Computed values

Mn5O8 [C2/m] by r2SCAN+U -> net moment per magnetic atom from an unconstrained noncollinear calculation 0.00 Bohr magnetons
In2Te [P-3m1] by r2SCAN+rVV10 -> magnetization M 0.0 μ_B/atom
monoclinic Y3Ni3Ga8 [Cm] by r2SCAN -> volume 17 Å^3/atom
monoclinic ZnAl2Se2S2 [C2] by r2SCAN -> formation energy from the elements -1.1 eV atom⁻¹
orthorhombic ordered Hf0.5Ti0.5O2 [P2_12_12] by r2SCAN -> shear modulus 90 GPa, E 238 GPa
tetragonal CuBe2GaSe4 [I-42m] by r2SCAN -> volume 19 Å^3/atom
orthorhombic Sr2La2O5(110) surface [Cmce] by r2SCAN (remark: may be polar) -> surface formation energy 1.2 J m-2
cobalt blue (CoAl2O4), start: r²SCAN by spin-polarised G₀W₀@r2SCAN -> E(lowest empty d) − E_CBM (G0W0, r2SCAN starting point) 0.08 eV